GaGeAsSe in P6_3mc / r²SCAN+rVV10 / B_0 34 GPa
Pd6Zn5 in I4/mmm, spin-orbit: if heavy / r2SCAN / intrinsic (phonon-limited) resistivity along the easy transport direction at 300 K 3.56 micro-ohm cm / ρ_max/ρ_min over crystal directions 1.30 / phonon contribution to the resistivity at 77 K from Ziman's formula with the r2SCAN functional and any spin-orbit coupling (SOC) correction 0.76 micro-ohm cm / temperature coefficient of the phonon-limited resistivity at 300 K (r2SCAN, with any spin-orbit correction) 0.353 % per K / Drude momentum relaxation time of electrons at 300 K in r2SCAN, with any spin-orbit coupling correction included 26.7 fs / Drude plasma energy at the r2SCAN level, with any correction for the spin-orbit interaction 6.61 eV
TaV2O6 in P4_1 / r²SCAN+U / total magnetic moment per atom 0.33 Bohr magnetons per atom
(10-12)-oriented TiNb2C3 surface in P-3m1 / r2SCAN / work function φ 3.65 eV
AgGaOS in P2_1/c / HSE06 with spin-orbit coupling where it matters, averaged at 300 K, over all directions / average hole effective mass (HSE06) 1.45 m_0
Hg2As3P in C2 / AMSET without the carriers' screening of phonons (r²SCAN's bands fitted to HSE06's, with spin-orbit coupling) / S (AMSET, p = 10¹⁹ cm⁻³, T = 600 K) 360 μV/K / intrinsic hole–polar-phonon scattering rate at 600 K 83.9 per ps
Th3O2S3 in I4/mmm / r²SCAN+rVV10 / cell volume per atom 20.6 A^3/atom
TiV6O17 in C2/m / r²SCAN+D4 / calculated E_gap 2.37 eV